First-principles data

A neutral niobium-on-aluminum antisite defect (site 2 of 2) in intermetallic Nb12Al3Sn (Pmmm, no. 47) (32-atom cell, μ_i = μ_i(pure element)) was studied in DFT (r2SCAN), where its formation energy E_f equals 0.3 eV.
Within DFT-PBEsol, a neutral zinc-on-nickel antisite defect in intermetallic ScNi2Zn (P4/mmm, no. 123) (32-atom cell, μ_i = μ_i(pure element)) is found to have a formation energy E_f of 0.6 eV.
Within r²SCAN+rVV10, a neutral aluminum-on-carbon antisite defect (site 1 of 2) in Zr3W3Al2C4 (zirconium tungsten aluminum carbide) (P-3m1, no. 164) (48-atom cell, μ_i = μ_i(pure element)) is found to have a formation energy E_f of 5.4 eV.
Within hybrid DFT (HSE06), a neutral phosphorus monovacancy (next to 2 Ga and 2 In) in In2Ga3P4As (Cm, no. 8) (30-atom cell, μ_i = μ_i(pure element)) (remark: doubtful: it includes the strain energy of another functional's geometry) is found to have a formation energy E_f of 3.4 eV.
A neutral magnesium monovacancy (site 1 of 5) in intermetallic Mg14InBi (P4/mmm, no. 123) (32-atom cell, μ_i = μ_i(pure element)) was studied in PET-OMAD-S (machine-learned potential), where its formation energy E_f equals 0.8 eV.
A neutral silicon-on-germanium antisite defect (site 3 of 6) in ordered Sn0.0625Si0.4375Ge0.5 (Pmm2, no. 25) (32-atom cell, μ_i = μ_i(pure element)) was studied in rev-vdW-DF2 (remark: doubtful: it includes the strain energy of another functional's geometry), where its formation energy E_f equals 0.0 eV.
A neutral Hf vacancy (site 1 of 3) in ScHf5N6 (C2/m) (36-atom cell, from the pure elements) was studied in DFT (r2SCAN) (remark: doubtful), where its formation energy E_f equals 1.5 eV.
A neutral ruthenium-on-zirconium antisite defect (7-fold site) in Zr5RuSb3 (zirconium ruthenium antimonide) (P6_3/mcm, no. 193) (36-atom cell, μ_i = μ_i(pure element)) was studied in hybrid DFT (HSE06) (remark: doubtful: it includes the strain energy of another functional's geometry), where its formation energy E_f equals 1.3 eV.
Within r²SCAN+SOC, a neutral Ti interstitial in Ti3AgS6 (P-31c) (40-atom cell, from the pure elements) is found to have a formation energy E_f of -1.3 eV.
A neutral magnesium-on-cobalt antisite defect in Mg2CoH5 (magnesium cobalt hydride) (P4/nmm, no. 129) (32-atom cell, μ_i = μ_i(pure element)) was studied in DFT (r2SCAN), where its formation energy E_f equals 4.1 eV.
Within r²SCAN+rVV10, a neutral manganese-on-rhodium antisite defect (8-fold site) in Ti2MnRh2CuGa2 (P-4m2, no. 115) (32-atom cell, μ_i = μ_i(pure element)) is found to have a formation energy E_f of 1.6 eV.
Within DFT (r2SCAN), a neutral tantalum monovacancy (site 1 of 2) in TiTaNbC3 (titanium tantalum niobium carbide) (P3m1, no. 156) (48-atom cell, μ_i = μ_i(pure element)) is found to have a formation energy E_f of 5.5 eV.